DFT results

compound & symmetry & case & theory & remark & mean electron mass [electron masses] \\
\hline
ordered Mg$_{0.5}$Zn$_{0.5}$S & P3m1, no. 156 & 3/3 superlattice & HISS & - & 0.25 \\
zincblende germanium carbide & - & - & TASK & - & 0.30 \\
Cd$_2$HgMgSe$_4$ & I$\bar{4}$, no. 82 & 1/1 superlattice & BLYP & - & 0.06 \\
Li$_2$RbSeTeTl & Pm, no. 6 & 2/2 superlattice & PBEsol & doubtful & 0.35 \\
Cd2TaN3 & Cmc21 & - & PBEsol & - & 0.55 \\
Gd2VAsO8 & I-4m2 & 1 + 1 superlattice & optB88-vdW+U+SOC & - & 2.04 \\
SSeSn & I2$_1$2$_1$2$_1$, no. 24 & 1/1 superlattice & HSE06 & - & 0.34 \\
ordered Rb$_{0.5}$K$_{0.5}$CuC$_2$ & P$\bar{4}$m2, No. 115 & superlattice with a 1 + 1 repeat & MS-PBEl & - & 0.47 \\
Cl$_4$Li$_2$Mn & Cmmm, no. 65 & - & r²SCAN & doubtful & 1.80 \\
GeNa$_4$O$_6$Si & Cm, no. 8 & 1/1 superlattice & r2SCAN+rVV10 & - & 0.46 \\
BaSrTi$_2$O$_6$ (BST50) & Pmm2, no. 25 & 1/1 superlattice & r²SCAN & - & 0.70 \\
AlGaMgSe$_4$ & P222, no. 16 & 3/3 superlattice & HSE06 & - & 0.21 \\
AsMgP & I2$_1$2$_1$2$_1$, no. 24 & 1/1 superlattice & HSEsol & - & 0.19 \\
ordered Si$_{0.5}$Ge$_{0.5}$O$_2$ & P222$_1$, no. 17 & 2/2 superlattice & MS0 & - & 0.58 \\
Ag$_2$Cd$_2$CsRbSe$_4$ & P$\bar{4}$m2, no. 115 & 1/1 superlattice & MS-PBEl & - & 0.20 \\
Au$_2$Cl$_8$CsK & C2, no. 5 & 1/1 superlattice & r²SCAN & doubtful & 6.76 \\
F$_2$RbTl & Amm2, no. 38 & 1/1 superlattice & LDA & - & 0.42 \\
ordered Mg$_{0.5}$Hg$_{0.5}$S & I$\bar{4}$2d, no. 122 & - & r²SCAN & - & 0.21 \\
LaScAg2Cd2P4 & P3m1 & 2 + 2 superlattice & PBEsol & - & 0.42 \\
GdAsO4 & I41/amd & - & PBEsol & doubtful & 1.65 \\
Cs2PdBiSb & Amm2 & 1 + 1 superlattice & PBEsol & - & 0.25 \\
AgGaSSe & Pmm2, no. 25 & 1/1 superlattice & r²SCAN & - & 0.12 \\
Br$_3$I$_3$Rb$_2$Zr & R3m, no. 160 & 1/1 superlattice & HSE06 & doubtful & 1.43 \\
GeMg$_2$O$_6$Sn & C2/m, no. 12 & 1/1 superlattice & SCAN & - & 0.28 \\
BiCs$_2$SbTe$_4$ & Pm, no. 6 & 1/1 superlattice & rMS-RPBEl & - & 0.15 \\
CuAgSc2S4 & I-4 & 1 + 1 superlattice & TASK & - & 1.07 \\
CsAg2IBrCl & Pmmn & 2 + 2 superlattice & r²SCAN & - & 0.38 \\
CdHgMg$_4$S$_2$SeTe$_3$ & Cm, no. 8 & 1/1 superlattice & PBEsol & - & 0.11 \\
NiO$_4$Pt & P$\bar{3}$m1, no. 164 & 1/1 superlattice & rVV10 & - & 1.05 \\
BrC$_2$ClLa$_2$N$_4$ & Pm, no. 6 & 1/1 superlattice & r²SCAN & - & 2.06 \\
ordered ZnSe$_{0.25}$Te$_{0.75}$ & R3m, no. 160 & - & HLE17 & - & 0.17 \\
LaBrClI & Pm & 1 + 1 superlattice & PBEsol & doubtful & 3.17 \\